First-principles data

With HSE06, we obtain for substitutional In on the P site near the interface of In₀.₅Ga₀.₅As grown pseudomorphically on InP(001) (5.2 Å into the InP from interface 1, at a site bonded to 4 In) (remark: one site in one model; this method missed its lab check) an isotropic In-115 hyperfine coupling of the atom with the most spin (charge state -1) of -94.6 MHz.